DFT results

Au2BiScO4 in P-3m1, biaxially strained by +1.5% in the (0001) plane, cell otherwise fixed / r²SCAN / mean nearest-neighbour distance 2.102 Å / smallest first-neighbour distance of scandium 2.211 Å / longest Sc bond length in the first coordination shell 2.211 Å
Pt3TeO6 in R3, keeping the Ni3TeO6 lattice / PBEsol / mean nearest-neighbour distance 2.001 Å / mean bond length between the Pt site and its 6 nearest neighbours 2.109 Å